First-principles data

crystal; space group; method; result
monoclinic ZrTiI5Br; Cm; r2SCAN+D3(BJ); "average distance d_avg from Zr to the 8 nearest atoms 2.941 Å; average distance d_avg from Ti to the 8 nearest atoms 2.908 Å"
ZrTi3Se12; Cm; HSE06+D3; "average distance d_avg from Zr to the 8 nearest atoms 2.743 Å; average distance d_avg from Ti to the 8 nearest atoms 2.659 Å"
orthorhombic HfZrIr2Sn2; Pmn21; r2SCAN; average distance d_avg from Zr to the 8 nearest atoms 2.950 Å
monoclinic Hf2ZrVMn2Si4; Cm; r2SCAN; "average distance d_avg from Zr to the 8 nearest atoms 2.840 Å; average distance d_avg from V to the 8 nearest atoms 2.800 Å"
monoclinic Zr5TaRu8Ga2; P2/m; r2SCAN; "average distance d_avg from Zr to the 8 nearest atoms 2.761 Å; average distance d_avg from Ta to the 8 nearest atoms 2.711 Å"